Compound & Space group & Functional & Bulk elastic modulus [GPa] \\
\hline
Al$_{3}$Mn$_{2}$Zn & Pmma & r²SCAN & 105 \\
Ag$_{2}$I$_{5}$In & C2 & r²SCAN & 9 \\
Li3Mn2Ga2Te7 & C2 & r²SCAN & 30 \\
MnFe(PO4)2 & Pmc21 & r2SCAN+U & 59 \\